First-principles data

r2SCAN with HSE06 band edges predicts that the point defect Hᵢ in monoclinic hafnium molybdate (C2/c) has a unpaired electrons (charge +1) of 0.00 and a unpaired electrons (charge 0) of 1.

r2SCAN+rVV10 predicts that the (111) surface of Y2MgSe4 (Fd-3m) (ending in half a plane of Y over Mg) has a calculated gap at face of 1.33 eV.

r2SCAN+rVV10 gives a randomly substituted solid solution of PbₓIn₁₋ₓTe (x = 0.733) (Fm3̄m) a formation energy of -0.44 eV per atom.

DFT-r2SCAN predicts that the (110) surface of Ti4CrSi3 (I4/mcm) (ending in half a plane of Ti over Cr2Si2) has a work function of 3.97 eV.

DFT-HSE06 predicts that interstitial C next to interstitial H in diamond cubic Si (Fd-3m) has a transition level above valence band (+1/0) of 0.58 eV, a transition level below conduction band (+1/0) of 0.56 eV, a transition level above valence band (0/-1) of 1.06 eV and a transition level below conduction band (0/-1) of 0.09 eV.

DFT-HSE06 gives a nearest-neighbor Be_B–Hᵢ pair in cubic boron monoarsenide a binding energy (positive if they attract) (Be_B(-1) + H_i(+1) → Be_B–H_i(0)) of 1.02 eV and a binding energy (positive if they attract) (Be_B(-1) + H_i(-1) → Be_B–H_i(-2)) of -0.36 eV.

r2SCAN with HSE06 band edges gives the point defect Oᵢ in alumotantite (aluminum orthotantalate) a zero phonon line (hole capture at charge -2) of 2.81 eV, a relaxation energy (hole capture at charge -2) of 1.32 eV, a mean phonon energy (hole capture at charge -2) of 55 meV, a lower bound on the Huang Rhys factor (hole capture at charge -2) of 24.2, a classical barrier to nonradiative capture (hole capture at charge -2) of 0.42 eV and an emission peak if radiative (hole capture at charge -2) of 1.49 eV.

DFT-HSE06 predicts that a (211) slab of Er₂Mn₂O₇ (Fd3̄m) (terminated by a half layer of ErMn, with 2 O beneath, from the bulk band edges) (remark: 4f levels left out) has an electron affinity of 4.09 eV.

r2SCAN with HSE06 band edges gives the point defect V_Li in lithium hexatitanate (C2/m) (defect formation energy minimized over growth conditions) a formation energy with Fermi level at valence band top (charge +2) of -0.41 eV and a formation energy with Fermi level at valence band top (charge -1) of 3.08 eV.

DFT-HSE06 predicts that a (101̄4) slab of calcite-type scandium orthoborate (O-terminated, with ScBO beneath, from the bulk band edges) has an electron affinity of 2.13 eV.

r2SCAN+U gives a random alloy of Y0.625Gd0.375TiO3 (Pnma) a mixing energy of 0.6 meV/atom, an interaction parameter of 0.012 eV per shared site, a net spin moment of 0.32 μB/atom, a density of 5.97 g/cm³ and a volume above Vegard's law of 0.0 %.

DFT-HSE06 gives N on O's site next to Zn on Ga's site in beta-Ga2O3 (C2/m) (remark: the host may rearrange around N_O–Zn_Ga(+4)) a binding energy (positive if they attract) (N_O(+4) + Zn_Ga(0) → N_O–Zn_Ga(+4)) of 1.45 eV.

DFT-r2SCAN gives a nearest-neighbor Fᵢ–Hᵢ pair in bixbyite diindium trioxide (remark: F_i can rearrange into a lower defect) a binding energy (positive if they attract) (F_i(-1) + H_i(+1) → F_i–H_i(0)) of 0.84 eV.

r2SCAN with HSE06 band edges gives the point defect Sᵢ in Cd₅OS₄ (I4̄m2) a unpaired electrons (charge +2) of 0.00, a unpaired electrons (charge +1) of 1 and a unpaired electrons (charge 0) of 0.00.

DFT-r2SCAN gives a randomly substituted solid solution of SiₓNb₁₋ₓC (x = 0.967) (F4̄3m) a volume of 10.5 Å³ per atom.

DFT-r2SCAN predicts that a nearest-neighbor Ta_Hf–Hᵢ pair in ferroelectric orthorhombic hafnium(IV) oxide (remark: some electrons of Ta_Hf–H_i(-5) may be the host's own) has a transition level above valence band (-3/-5) of 4.76 eV.